C2CdLi2N4 (P-3m1, trigonal)
functional: HSE06 hybrid DFT
net spin moment: 0.00 Bohr magnetons per atom

InO4V (P21/m, monoclinic)
functional: r2SCAN+U
net spin moment: 0.00 Bohr magnetons per atom

Ta2Ru4ZnSn (R-3m)
functional: HSE06 hybrid DFT
net spin moment: 0.00 Bohr magnetons per atom

HKMn2Te2 (P4/mmm, tetragonal)
functional: r2SCAN+rVV10
net spin moment: 0.00 Bohr magnetons per atom

AsBaHgK (F-43m, cubic)
functional: r2SCAN+rVV10
net spin moment: 0.00 Bohr magnetons per atom

BaHfK7Nb7O24 (R3m, rhombohedral)
functional: r2SCAN meta-GGA
net spin moment: 0.00 Bohr magnetons per atom

Hf2TiC3 (P-3m1)
functional: r2SCAN meta-GGA
net spin moment: 0.00 Bohr magnetons per atom

Mg3TiO4 (Pm-3m)
functional: r2SCAN meta-GGA
net spin moment: 0.00 Bohr magnetons per atom

YAlS3 (Pnma)
functional: r2SCAN+rVV10
net spin moment: 0.00 Bohr magnetons per atom

CoFeNi6 (Fm-3m, cubic)
functional: r2SCAN meta-GGA
net spin moment: 1.19 Bohr magnetons per atom

B10Ta4Ti (P6/mmm, hexagonal)
functional: r2SCAN meta-GGA
net spin moment: 0.00 Bohr magnetons per atom

Bi2S4Sn (Pnma, orthorhombic)
functional: HSE06 hybrid DFT
net spin moment: 0.00 Bohr magnetons per atom

Sb2Te3 (C2/m, monoclinic)
functional: r2SCAN+rVV10
net spin moment: 0.00 Bohr magnetons per atom

BaNbO6PbTi (F-43m, cubic)
functional: r2SCAN meta-GGA
net spin moment: 0.00 Bohr magnetons per atom

B2HfO6Sn (R-3, rhombohedral)
functional: HSE06 hybrid DFT
net spin moment: 0.00 Bohr magnetons per atom

BiCl6Lu (R3, rhombohedral)
functional: r2SCAN meta-GGA
net spin moment: 0.00 Bohr magnetons per atom

Ba2La2MgO12Ti3 (R-3m, rhombohedral)
functional: r2SCAN meta-GGA
net spin moment: 0.00 Bohr magnetons per atom

Os3O8 (Cmmm)
functional: r2SCAN meta-GGA
remark: the magnetic order is undecided
net spin moment: 0.00 Bohr magnetons per atom

I2PRe2S4 (P-1, triclinic)
functional: vdW-DF-cx
net spin moment: 0.00 Bohr magnetons per atom

Ca2NNa2 (R-3m, rhombohedral)
functional: r2SCAN+rVV10
net spin moment: 0.00 Bohr magnetons per atom

NaO3V (Pm, monoclinic)
functional: r2SCAN+U
net spin moment: 0.00 Bohr magnetons per atom

Ga2GeS (I-42d, tetragonal)
functional: HSE06 hybrid DFT
net spin moment: 0.00 Bohr magnetons per atom

NiAs-type BeTe
functional: r2SCAN meta-GGA
net spin moment: 0.00 Bohr magnetons per atom

Ti2TcFe (Fm-3m)
functional: r2SCAN meta-GGA
net spin moment: 0.12 Bohr magnetons per atom